Calculated properties

Crystal; Space group; Theory; Remark; ΔE_mix vs. P3m1 MgSiN₂ and P3m1 MgSnN₂ [meV atom⁻¹]
monoclinic SnMg₂SiN₄; Pm; DFT (LDA); doubtful: it includes the strain energy of another functional's geometry; -4.301
Mg4Sn3SiN8; P3m1; DFT-PBEsol; doubtful: it includes the strain energy of another functional's geometry; -6.059
trigonal SnMg₄Si₃N₈; P3m1; DFT-r2SCAN; -; -3.755